Computed values

| compound | space group | theory | formation energy [eV/atom] |
|---|---|---|---|
| Mg5PdSn | P4/mmm | SG4 | -0.3 |
| Hf2RuPd | Fm-3m | MS2 | -0.7 |